Calculated properties

PBE run on delafossite copper indium oxide (10-10) (#166), 4.8 Å film finished: E_surf = 1.34 J/m²
LDA run on GaAl3Sb4 (R3m), Pb substituting for Ga, 1 in 4 (remark: doubtful: it includes the strain energy of another functional's geometry) finished: substitution energy = 1.21 eV
HSEsol run on rutile hafnium oxide (001) (#136), 4.8 Å film finished: theoretical E_gap = 3.96 eV [measured: bulk HfO2 (amorphous): band gap = 5.7 eV (electron energy loss spectroscopy)]
PBEsol run on RuCuAl4 (100) (#97), 11.9 Å film finished: avg. NN distance rNN = 2.492 Å, slab thickness d between the centres of the outermost atoms = 10.24 Å, separation of the closest pair of atoms = 2.439 Å
PBE run on TaNb3 (#225) finished: lattice parameter along the a axis = 6.621 Å
PBEsol run on Ga (gallium) (#166) finished: density of states within about 0.4 eV of the Fermi energy = 0.279 states/eV per atom
LDA run on HfTiN (#65), substitutional lead on the hafnium site (Pb_Hf), 25% Pb finished: density of states within about 0.4 eV of the Fermi energy = 0.566 states/eV per atom
LDA run on otavite (cadmium carbonate) (remark: doubtful: it includes the strain energy of another functional's geometry) finished: ΔEf = -1.63 eV atom⁻¹ [measured: formation enthalpy = -751 kJ/mol (298 K)]
HSE06@PBE run on MgHgSe2 (P3m1), (11-20) surface, 6.4 Å film finished: electron affinity = 3.71 eV
WC run on L10 PdPt (P4/mmm), (101) surface, 11.4 Å film (remark: doubtful: it includes the strain energy of another functional's geometry) finished: E_surf = 1.79 J/m²
PBEsol run on CoB4 (cobalt tetraboride) (#58), (010) facet, 8.0 Å film finished: E_surf = 3.53 J/m²
SevenNet-0 (machine-learned potential) run on Mg2CdZnO4 (R-3m) finished: ΔEf = -1.93 eV atom⁻¹
PET-OMAD-S (machine-learned potential) run on AgCu (P4/nmm), (110) surface, 5.9 Å film finished: E_surf = 1.37 J/m²
PBEsol run on W2Mo3 (100) (#12), 6.4 Å film finished: E_surf = 3.50 J/m²
PBEsol run on Pb5HfTi4O15 (#8), neutral vacancy on the titanium sublattice (V_Ti) (site 2 of 4), 25-atom cell, from the pure elements finished: ΔEf = 11.59 eV
PBE run on ferroelectric LiTaO3 (R3c) finished: compression modulus = 121 GPa [measured: bulk modulus = 126.36 GPa (trigonal, 298 K, Hill average of measured adiabatic single-crystal elastic constants)]